Calculated properties

HSE06//r²SCAN+rVV10 gives the removal of one surface atom as GeO(g) on O adsorbed at 6.3 per nm² on Ge(100)-(2×1) with one H terminating each dimer atom (1.28 nm² slab cell) (remark: not checked against measurements; a rebuilt layer, which a real surface needn't reach; an upper bound) a removal energy (at the easiest site found, with any ligands taken from the surface) of 3.77 eV.
HSE06//r²SCAN+rVV10 predicts that the removal of one surface atom as SiBr4(g) on pristine (2×2) adatom–rest-atom Si(111) slab after HBr adsorption at 5.9 per nm² (1.53 nm² slab cell) (remark: not checked against measurements; a rebuilt layer, which a real surface needn't reach; an upper bound) has a removal energy (at the easiest site found, with any ligands taken from the surface) of 2.15 eV.